Task: estimate the DFT-PBEsol result for tetragonal AgF8Sr2Y [I4/mmm, tetragonal].
Answer: formation energy per atom -3.49 eV per atom

Task: estimate the DFT-r2SCAN result for tetragonal Cu2GaScTe4 [I-4, tetragonal].
Answer: formation energy per atom -0.54 eV per atom

Task: estimate the DFT-HSE06 result for monoclinic MoZr5 [C2/m, monoclinic].
Answer: formation energy per atom 0.04 eV per atom

Q: What does r2SCAN+SOC give for Ba3Pt3AlZn2In3 [Cm]?
A: The formation energy per atom is -0.67 eV per atom.

Q: What does DFT-r2SCAN give for NbMo4Si [Amm2]?
A: The formation energy per atom is -0.10 eV per atom.

Task: estimate the DFT-r2SCAN result for MgCdSe2 [P-4m2].
Answer: formation energy per atom -1.11 eV per atom

Q: What does SevenNet-l3i5 (machine-learned potential) give for tetragonal Ba2CuF2O2 [I4/mmm, tetragonal]?
A: The formation energy per atom is -2.59 eV per atom.

Q: What does rev-vdW-DF2 give for cubic NbTa2V [Fm-3m, cubic]?
A: The formation energy per atom is 0.05 eV per atom.

Task: estimate the rMS-RPBEl result for rhombohedral I6Rb3Y [R-3, rhombohedral].
Answer: formation energy per atom -1.57 eV per atom

Q: What does DFT-HSE06 give for tetragonal AsIrO4 [I41md, tetragonal] (remark: doubtful: it includes the strain energy of another functional's geometry)?
A: The formation energy per atom is -0.96 eV per atom.

Q: What does vdW-DF-cx give for tetragonal In2LiPS2 [I-4m2, tetragonal]?
A: The formation energy per atom is -0.74 eV per atom.

Task: estimate the SevenNet-0 (machine-learned potential) result for Ga5PAsSb3 [R3m].
Answer: formation energy per atom -0.20 eV per atom

Task: estimate the WC result for tetragonal AlS2Tl [I-4m2, tetragonal] (remark: doubtful: it includes the strain energy of another functional's geometry).
Answer: formation energy per atom -0.82 eV per atom

Q: What does DFT-HSE06 give for ScPd5P [P4/mmm]?
A: The formation energy per atom is -0.97 eV per atom.

Q: What does PET-OMAD-S (machine-learned potential) give for In2Sc3N5 [C2/m]?
A: The formation energy per atom is -1.16 eV per atom.

Task: estimate the DFT-PBEsol result for rhombohedral C4Mo3Ti4V [R3m, rhombohedral].
Answer: formation energy per atom -0.47 eV per atom